Simulation summary

formula & symmetry & case & method & result \\
\hline
IrCoGeO₆ & P-31m & - & PBEsol+DMFT & largest lasting magnetic moment of any d shell in the paramagnetic regime 0.000 Bohr magnetons; largest instantaneous d-shell magnetic moment 1.084 Bohr magnetons; quasiparticle mass renormalization 1.005 \\
ZrMn₆AlSn₅ & P-6m2 & neutral antisite Zr on the Sn sublattice (site 1 of 4), supercell of 39 atoms & PBEsol+DMFT & largest lasting magnetic moment of any d shell in the paramagnetic regime 2.239 Bohr magnetons; largest instantaneous d-shell magnetic moment 2.810 Bohr magnetons \\
Li₂MnTeO₆ & C2 & neutral O-site vacancy (site 2 of 3), supercell of 30 atoms & PBEsol+DMFT & largest lasting magnetic moment of any d shell in the paramagnetic regime 3.001 Bohr magnetons; largest instantaneous d-shell magnetic moment 3.203 Bohr magnetons \\
TaFeGe & Pnma & - & PBEsol+DMFT & largest lasting magnetic moment of any d shell in the paramagnetic regime 0.351 Bohr magnetons; largest instantaneous d-shell magnetic moment 1.758 Bohr magnetons; quasiparticle mass renormalization 1.352 \\
Ti₄CSb₂(001) slab & I4/mmm & 14.0 Å thick & PBEsol+DMFT & largest lasting magnetic moment of any d shell in the paramagnetic regime 0.399 Bohr magnetons; largest instantaneous d-shell magnetic moment 1.677 Bohr magnetons; quasiparticle mass renormalization 1.309 \\
NaLaNiWO6 & P21/m & - & PBEsol+DMFT & largest lasting magnetic moment of any d shell in the paramagnetic regime 1.826 Bohr magnetons; largest instantaneous d-shell magnetic moment 1.881 Bohr magnetons \\
TiGa₂Al₃ & P-4m2 & - & PBEsol+DMFT & largest lasting magnetic moment of any d shell in the paramagnetic regime 0.106 Bohr magnetons; largest instantaneous d-shell magnetic moment 1.664 Bohr magnetons; quasiparticle mass renormalization 1.070 \\
Mo₃Cr(110) slab & P4/mmm & 4.3 Å thick & PBEsol+DMFT & largest lasting magnetic moment of any d shell in the paramagnetic regime 0.387 Bohr magnetons; largest instantaneous d-shell magnetic moment 2.073 Bohr magnetons; quasiparticle mass renormalization 1.222 \\
NbW₂S₃Se₃ & P3m1 & neutral S-site vacancy (site 3 of 3), supercell of 36 atoms & PBEsol+DMFT & largest lasting magnetic moment of any d shell in the paramagnetic regime 0.235 Bohr magnetons; largest instantaneous d-shell magnetic moment 1.702 Bohr magnetons \\
CrIr₃ & Pm-3m & Ti substituting for Cr, 1 in every 8 substituted & PBEsol+DMFT & largest lasting magnetic moment of any d shell in the paramagnetic regime 1.053 Bohr magnetons; largest instantaneous d-shell magnetic moment 2.259 Bohr magnetons \\
Co₃IrAl₂Ga₂ & Pmmm & - & PBEsol+DMFT & largest lasting magnetic moment of any d shell in the paramagnetic regime 0.236 Bohr magnetons; largest instantaneous d-shell magnetic moment 1.359 Bohr magnetons; quasiparticle mass renormalization 1.452 \\
La₂Cu₂O₅(010) slab & Pbam & 10.4 Å thick & PBEsol+DMFT & largest lasting magnetic moment of any d shell in the paramagnetic regime 0.411 Bohr magnetons; largest instantaneous d-shell magnetic moment 0.913 Bohr magnetons; quasiparticle mass renormalization 1.905 \\
CoPt₄ & I4/mmm & Ni substituting for Co, 1 in every 5 substituted & PBEsol+DMFT & largest lasting magnetic moment of any d shell in the paramagnetic regime 1.526 Bohr magnetons; largest instantaneous d-shell magnetic moment 1.911 Bohr magnetons \\
LaCrS₃(001) slab & Pnma & 6.5 Å thick & PBEsol+DMFT & largest lasting magnetic moment of any d shell in the paramagnetic regime 3.139 Bohr magnetons; largest instantaneous d-shell magnetic moment 3.348 Bohr magnetons \\
La₂Pd₂O₅ & P4₂/m & In substituting for Pd, 1 in every 8 substituted & PBEsol+DMFT & largest lasting magnetic moment of any d shell in the paramagnetic regime 0.703 Bohr magnetons; largest instantaneous d-shell magnetic moment 1.023 Bohr magnetons \\
TiMnPd₆ & P4/mmm & - & PBEsol+DMFT & largest lasting magnetic moment of any d shell in the paramagnetic regime 4.145 Bohr magnetons; largest instantaneous d-shell magnetic moment 4.219 Bohr magnetons \\